HSE06 predicts that V_Si near the interface of Hf0.5Zr0.5O2 over SiO2 on Si(001) (7.2 Å into the Si from interface 1, the upper (001) face of Si against SiO2, at a site bonded to 4 Si) (remark: one site in one model; the defect moves or rebonds away from this site) has a net spin polarization N↑ − N↓ in charge state -1 of 1 μ_B, a shortest Si-Si distance across the vacancy in charge state -1 of 2.42 Å and a largest atomic Hirshfeld spin population, on Si, charge state -1 of 0.44 μ_B.

HSE06 gives missing O atom with H added, near the boundary of amorphous ZrO2 on amorphous SiO2 (0.3 Å into the amorphous ZrO2 from interface 1) (remark: one site in one model) a net spin polarization N↑ − N↓ in charge state 0 of 1 μ_B, a nearest-neighbour distance of the H atom (H–Si), q = 0 of 1.492 Å, an IAO-based partial atomic charge on H at total charge 0 of -0.21 e and a largest atomic Hirshfeld spin population, on Zr, charge state 0 of 0.53 μ_B.

HSE06 predicts that a Ga dangling bond (backed by three N) after H addition, near the interface of Si3N4 on the polar faces of GaN (0.6 Å into the GaN from interface 1, the Ga face, (0001), of GaN against Si3N4) (remark: one site in one model) has a net spin polarization N↑ − N↓ in charge state 0 of 0.00 μ_B.

HSE06 predicts that an As vacancy near the interface of Al2O3 on In-terminated InAs(001) (5.1 Å into the InAs from interface 1, the upper cation-terminated (001) face of InAs against Al2O3, at a site bonded to 4 In) (remark: one site in one model) has a net spin polarization N↑ − N↓ in charge state -2 of 1 μ_B, a shortest In-In distance across the vacancy in charge state -2 of 3.14 Å and a largest atomic Hirshfeld spin population, on In, charge state -2 of 0.15 μ_B.

HSE06 gives La on Si's site with added H near the interface of nitrided SiO2 on the polar faces of 4H-SiC (2.9 Å into the 4H-SiC from interface 1, the Si face, (0001), of 4H-SiC against nitrided SiO2) (remark: one site in one model) a net spin polarization N↑ − N↓ in charge state -1 of 1 μ_B and a largest atomic Hirshfeld spin population, on Si, charge state -1 of 0.49 μ_B.

HSE06 predicts that N on O's site with added H near the interface of amorphous Al2O3 on amorphous In3GaZn2O8 (6.9 Å into the amorphous In3GaZn2O8 from interface 1) (remark: one site in one model; its depth differs with its charge) has a net spin polarization N↑ − N↓ in charge state +6 of 0.00 μ_B.

HSE06 predicts that an ordinary near-interfacial Si–Si bond in a SiO2-on-Si0.75Ge0.25(001) stack (Si0.75Ge0.25 strained to a_∥ = a_Si) (1.5 Å into the Si0.75Ge0.25 from interface 1, at a site bonded to 1 O + 3 Si) (remark: one site in one model) has a net spin polarization N↑ − N↓ in charge state 0 of 0.00 μ_B and a shortest distance across the site, Si-Si (charge state 0) of 2.31 Å.

HSE06 predicts that N substituting for O near the interface of Al2O3 on GaN(0001) (0.8 Å into the amorphous Al2O3 from interface 1, the Ga face, (0001), of GaN against Al2O3, at a site bonded to 2 Al + 1 Ga) (remark: one site in one model) has a net spin polarization N↑ − N↓ in charge state -1 of 0.00 μ_B, a nearest-neighbour distance of the N atom (N–Ga), q = -1 of 1.870 Å and an IAO-based partial atomic charge on N at total charge -1 of -1.05 e.

r2SCAN+rVV10 predicts that one Ne atom on free-standing monolayer h-BN with a triangular 16-atom hole (ten B and six N) whose 12 rim atoms are replaced by O (the relaxed defect's two sides differ, and one is called the upper, in its physisorption well on the upper side) has a total magnetic moment μ_tot (spin contribution) of 0.00 μ_B.

HSE06 predicts that V_Si near the interface of HfO2 over SiO2 on Si(001) (4.4 Å into the Si from interface 1, the upper (001) face of Si against SiO2, at a site bonded to 4 Si) (remark: one site in one model; the defect moves or rebonds away from this site) has a net spin polarization N↑ − N↓ in charge state -2 of 0.00 μ_B and a shortest Si-Si distance across the vacancy in charge state -2 of 2.43 Å.

HSE06 predicts that a Ga vacancy near the SiO2/Al0.25Ga0.75N interface, polar faces (1.2 Å into the Al0.25Ga0.75N from interface 2, the N face, (000-1), of Al0.25Ga0.75N against SiO2, at a site bonded to 4 N) (remark: one site in one model; the defect moves or rebonds away from this site) has a net spin polarization N↑ − N↓ in charge state -2 of 1 μ_B, a shortest N-N distance across the vacancy in charge state -2 of 2.83 Å and a largest atomic Hirshfeld spin population, on N, charge state -2 of 0.64 μ_B.

HSE06+D3(BJ) gives a complex of one sulfur vacancy and 2 hydrogen atoms near the interface of amorphous HfO2 on single-layer WS2 (1.5 Å into the monolayer WS2 from interface 1) (remark: one site in one model; its depth differs with its charge) a net spin polarization N↑ − N↓ in charge state 0 of 2 μ_B and a largest atomic Hirshfeld spin population, on W, charge state 0 of 0.56 μ_B.

HSE06 predicts that substitutional carbon (C_Hf) near the interface in an amorphous HfO2-on-SiO2 stack, both layers amorphous (0.1 Å into the amorphous SiO2 from interface 2, at a site bonded to 7 O) (remark: one site in one model) has a net spin polarization N↑ − N↓ in charge state -3 of 1 μ_B, a nearest-neighbour distance of the C atom (C–O), q = -3 of 1.342 Å, an IAO-based partial atomic charge on C at total charge -3 of -0.01 e and a largest atomic Hirshfeld spin population, on C, charge state -3 of 0.42 μ_B.

HSE06 predicts that the Ge dangling bond backed by Si_2Ge, with added F, in the interface region of SiO2 on a strain-relaxed Si0.5Ge0.5(001) substrate (0.5 Å into the Si0.5Ge0.5 from interface 2) (remark: one site in one model) has a net spin polarization N↑ − N↓ in charge state 0 of 0.00 μ_B, a nearest-neighbour distance of the F atom (F–Ge), q = 0 of 1.759 Å and an IAO-based partial atomic charge on F at total charge 0 of -0.54 e.

HSE06 predicts that an As vacancy near the interface of HfO2 on In-terminated InAs(001) (5.0 Å into the InAs from interface 1, the upper cation-terminated (001) face of InAs against HfO2, at a site bonded to 4 In) (remark: one site in one model) has a net spin polarization N↑ − N↓ in charge state -2 of 1 μ_B, a shortest In-In distance across the vacancy in charge state -2 of 3.04 Å and a largest atomic Hirshfeld spin population, on In, charge state -2 of 0.15 μ_B.

HSE06 predicts that Ga_Si near the SiO2/GaN polar-face interfaces (2.0 Å into the amorphous SiO2 from interface 1, the Ga face, (0001), of GaN against SiO2, at a site bonded to 4 O) (remark: one site in one model) has a net spin polarization N↑ − N↓ in charge state -1 of 0.00 μ_B, a nearest-neighbour distance of the Ga atom (Ga–O), q = -1 of 1.791 Å and an IAO-based partial atomic charge on Ga at total charge -1 of 1.16 e.

HSE06 predicts that a normal As-As bond with 2 extra F atoms near the Al2O3/In0.5Ga0.5As(001) interface with As termination (1.2 Å into the In0.5Ga0.5As from interface 1, the upper As-terminated (001) face of In0.5Ga0.5As against Al2O3) (remark: one site in one model; the passivant doesn't stay bonded at the defect) has a net spin polarization N↑ − N↓ in charge state -2 of 0.00 μ_B.

HSE06 gives Ga on Hf's site near the interface of amorphous HfO2 on amorphous In3GaZn2O8 (5.8 Å into the amorphous HfO2 from interface 2, at a site bonded to 6 O) (remark: one site in one model) a net spin polarization N↑ − N↓ in charge state -1 of 0.00 μ_B, a nearest-neighbour distance of the Ga atom (Ga–O), q = -1 of 1.862 Å and an IAO-based partial atomic charge on Ga at total charge -1 of 1.05 e.

HSE06+D3(BJ) predicts that an O vacancy with added 2 F near the interface of amorphous Al2O3 on SnO(001) (1.1 Å into the amorphous Al2O3 from interface 1) (remark: one site in one model) has a net spin polarization N↑ − N↓ in charge state 0 of 0.00 μ_B.

HSE06+D3(BJ) predicts that S_O near the a-HfO2/monolayer MoS2 interface (0.9 Å into the amorphous HfO2 from interface 2, at a site bonded to 3 Hf) (remark: one site in one model) has a net spin polarization N↑ − N↓ in charge state +1 of 1 μ_B, a nearest-neighbor distance of the S atom, to S, charge state +1 of 2.425 Å, an IAO-based partial atomic charge on S at total charge +1 of -0.44 e and a largest atomic Hirshfeld spin population, on S, charge state +1 of 0.41 μ_B.

HSE06 predicts that near-interface oxygen vacancy in a-La2O3/a-HfO2 (5.2 Å into the amorphous HfO2 from interface 2, at a site bonded to 3 Hf) (remark: one site in one model) has a net spin polarization N↑ − N↓ in charge state +2 of 0.00 μ_B and a shortest Hf-Hf distance across the vacancy in charge state +2 of 3.71 Å.

HSE06 gives the V_O + 2H defect close to the orthorhombic Hf0.5Zr0.5O2(100)/amorphous SiO2 interface (5.9 Å into the orthorhombic Hf0.5Zr0.5O2 from interface 1) (remark: one site in one model) a net spin polarization N↑ − N↓ in charge state 0 of 0.00 μ_B.

HSE06 predicts that interstitial hydrogen near the interface between amorphous Y2O3 and the underlying amorphous SiO2 (1.3 Å into the amorphous SiO2 from interface 1, bonded to 1 O at charge +1, bonded to 1 Si at charge -1) (remark: one site in one model) has a net spin polarization N↑ − N↓ in charge state +1 of 0.00 μ_B, a nearest-neighbour distance of the H atom (H–O), q = +1 of 0.975 Å and an IAO-based partial atomic charge on H at total charge +1 of 0.40 e.

HSE06 predicts that near-interface C_O plus H in an a-HfO2/a-InGa3Zn2O8 stack (1.9 Å into the amorphous InGa3Zn2O8 from interface 1) (remark: one site in one model; the passivant doesn't stay bonded at the defect) has a net spin polarization N↑ − N↓ in charge state +4 of 1 μ_B and a largest atomic Hirshfeld spin population, on C, charge state +4 of 0.52 μ_B.

HSE06 predicts that a regular Si-Si bond with added NH near the interface of SiO2 on Si(001) (0.2 Å into the amorphous SiO2 from interface 2) (remark: one site in one model) has a net spin polarization N↑ − N↓ in charge state +2 of 0.00 μ_B.

HSE06-D3(BJ) on r2SCAN+rVV10 geometries gives one Br atom on free-standing monolayer h-BN with a four-atom hole (one N and its three neighbours) (where it lands) (remark: bonds of the sheet break open) a total magnetic moment μ_tot (spin contribution) of 1 μ_B, a largest counter-aligned local moment, magnitude within its PAW sphere of 0.59 μ_B, a max. local moment magnitude (PAW sphere) of 0.60 μ_B and a theoretical Γ-point band gap (68-atom sheet supercell) of 2.02 eV.

HSE06 gives a Ge dangling bond (backed by two Ge and one Si) with B in place of the Ge near the interface of SiO2 on relaxed Si0.25Ge0.75(001) (0.5 Å into the Si0.25Ge0.75 from interface 2) (remark: one site in one model) a net spin polarization N↑ − N↓ in charge state -1 of 1 μ_B, a nearest-neighbour distance of the B atom (B–Si), q = -1 of 1.968 Å, an IAO-based partial atomic charge on B at total charge -1 of -0.70 e and a largest atomic Hirshfeld spin population, on B, charge state -1 of 0.52 μ_B.

HSE06 gives substitutional aluminum (Al_Ga) near the interface in an amorphous Al2O3-on-InGaZnO4 stack, both layers amorphous (2.2 Å into the amorphous InGaZnO4 from interface 1, at a site bonded to 5 O) (remark: one site in one model) a net spin polarization N↑ − N↓ in charge state 0 of 0.00 μ_B, a nearest-neighbour distance of the Al atom (Al–O), q = 0 of 1.743 Å and an IAO-based partial atomic charge on Al at total charge 0 of 1.17 e.

HSE06 gives near-interface Fe_In plus H in an a-HfO2/a-In2O3 stack (3.0 Å into the amorphous In2O3 from interface 1) (remark: one site in one model) a net spin polarization N↑ − N↓ in charge state +2 of 4 μ_B and a largest atomic Hirshfeld spin population, on Fe, charge state +2 of 3.48 μ_B.

HSE06 predicts that interstitial carbon near the interface between amorphous HfO2 and the underlying amorphous InGaZn4O7 (1.1 Å into the amorphous InGaZn4O7 from interface 2, bonded to 3 O at charge +4, bonded to 1 In + 2 O at charge 0) (remark: one site in one model; its depth differs with its charge) has a net spin polarization N↑ − N↓ in charge state +3 of 1 μ_B, a nearest-neighbour distance of the C atom (C–O), q = +3 of 1.308 Å, an IAO-based partial atomic charge on C at total charge +3 of 0.46 e and a largest atomic Hirshfeld spin population, on C, charge state +3 of 0.50 μ_B.

HSE06 predicts that Nb adatom on a freestanding 2H-WSe2 monolayer (remark: the same atoms are lower as another defect; such sites, shapes and spins missed their lab check) has a μ_spin, net, at charge +2 of 3 μ_B, a nearest-neighbor Nb–Se distance in charge state +2 of 2.59 Å, an elevation of the niobium atom above the sheet's outer plane of atoms with charge +2 of 1.71 Å, a Bader charge on Nb (q = +2) of 1.20 e, a μ_spin, net, at charge +1 of 4 μ_B and a nearest-neighbor Nb–Se distance in charge state +1 of 2.60 Å.

HSE06 gives a single Ge vacancy in the near-interface region of Al2O3 on (001)-oriented Ge (4.7 Å into the Ge from interface 1, the upper (001) face of Ge against Al2O3, at a site bonded to 4 Ge) (remark: one site in one model) a net spin polarization N↑ − N↓ in charge state 0 of 0.00 μ_B and a shortest Ge-Ge distance across the vacancy in charge state 0 of 3.19 Å.